Simulation summary

Q: What does DFT (PBEsol) give for a 2D sheet of WS₂ (tungsten(IV) sulfide)?
A: The calculated band gap Eg is 1.94 eV.

Task: estimate the DFT (PBEsol) result for NaOH (space group Pbcm).
Answer: calculated band gap Eg 3.36 eV

Task: estimate the DFT (PBEsol) result for trigonal In₂CS (space group P3m1, No. 156) (ε_biax = +2% in the (0001) plane, all other strains zero).
Answer: calculated band gap Eg 0.00 eV

Q: What does DFT (PBEsol) give for orthorhombic FeCo₂Pt (space group Pmm2, No. 25) (under uniaxial strain of +1.6% in the [010] direction)?
A: The calculated band gap Eg is 0.00 eV.